With HSE06@PBE, we obtain for W$_{3}$MoO$_{12}$ (I4mm, tetragonal) (under an applied pressure of 6 GPa) a computed bandgap energy of 2.02 eV.

With DFT (PBEsol), we obtain for PdAg3Cu2Sn2 (Pm) (-0.5% biaxial strain in the (100) plane) a computed bandgap energy of 0.00 eV.